{"compound": "Y4Ni2InGe4", "space_group": "C2/m", "method": "r²SCAN", "worst-axis resistivity scaling figure of merit ρ0 × λ [×10⁻¹⁶ Ω m²]": 43.8}
{"compound": "orthorhombic SrGa", "space_group": "#63", "method": "r²SCAN", "worst-axis resistivity scaling figure of merit ρ0 × λ [×10⁻¹⁶ Ω m²]": 35.7}
{"compound": "tetragonal Sr₂CaSn₉", "space_group": "#123", "method": "r²SCAN", "worst-axis resistivity scaling figure of merit ρ0 × λ [×10⁻¹⁶ Ω m²]": 24.2}
{"compound": "orthorhombic Ti₃Mn₂RuSi₃", "space_group": "#38", "method": "r²SCAN", "worst-axis resistivity scaling figure of merit ρ0 × λ [×10⁻¹⁶ Ω m²]": 155, "current spin polarisation P [%]": 21}
{"compound": "monoclinic Cu₂RhSe₂S", "space_group": "#12", "method": "r²SCAN", "worst-axis resistivity scaling figure of merit ρ0 × λ [×10⁻¹⁶ Ω m²]": 105}
{"compound": "Zr2Ni3", "space_group": "Cmce", "method": "r²SCAN", "worst-axis resistivity scaling figure of merit ρ0 × λ [×10⁻¹⁶ Ω m²]": 16.6}
{"compound": "CaIr12B6", "space_group": "R-3m", "method": "r²SCAN", "worst-axis resistivity scaling figure of merit ρ0 × λ [×10⁻¹⁶ Ω m²]": 16.8}
{"compound": "hexagonal CeZnGe", "space_group": "#194", "method": "r²SCAN", "worst-axis resistivity scaling figure of merit ρ0 × λ [×10⁻¹⁶ Ω m²]": 348}
{"compound": "orthorhombic Ca₆Pd₅Ag", "space_group": "#65", "method": "r²SCAN", "worst-axis resistivity scaling figure of merit ρ0 × λ [×10⁻¹⁶ Ω m²]": 21.6}
{"compound": "tetragonal Ta₄Nb₄Pt", "space_group": "#139", "method": "r²SCAN", "worst-axis resistivity scaling figure of merit ρ0 × λ [×10⁻¹⁶ Ω m²]": 12.7}
{"compound": "La4SnP2", "space_group": "I-42d", "method": "r2SCAN+rVV10", "worst-axis resistivity scaling figure of merit ρ0 × λ [×10⁻¹⁶ Ω m²]": 39.9, "current spin polarisation P [%]": -13}
{"compound": "monoclinic Mg₂Pd₃Ga₂", "space_group": "#12", "method": "r²SCAN", "worst-axis resistivity scaling figure of merit ρ0 × λ [×10⁻¹⁶ Ω m²]": 13.7}
{"compound": "monoclinic Sr₆Pt₂N", "space_group": "#14", "method": "r²SCAN", "worst-axis resistivity scaling figure of merit ρ0 × λ [×10⁻¹⁶ Ω m²]": 54.3}
{"compound": "orthorhombic MnPt₃Al₂", "space_group": "#74", "method": "r²SCAN", "worst-axis resistivity scaling figure of merit ρ0 × λ [×10⁻¹⁶ Ω m²]": 27.5}
{"compound": "orthorhombic Sr₃Pt₂Ge₂", "space_group": "#71", "method": "r²SCAN", "worst-axis resistivity scaling figure of merit ρ0 × λ [×10⁻¹⁶ Ω m²]": 52.4}
{"compound": "monoclinic V₄Mo₂Al₃C₃", "space_group": "#15", "method": "r²SCAN", "worst-axis resistivity scaling figure of merit ρ0 × λ [×10⁻¹⁶ Ω m²]": 28.0}